Computed values

compound; symmetry; functional; remark; net magnetization [μ_B/atom]
Zr2VMnGe2; P-4m2; MS-PBEl; doubtful; 0.2
Ca2Co2Cu; Immm; HSE06; -; 0.7